crystal, functional, remark, total activation energy for diffusion [eV]
As diffusion in fcc Rh (bulk), RPBE, the same calculation in r2SCAN missed its lab check, 2.55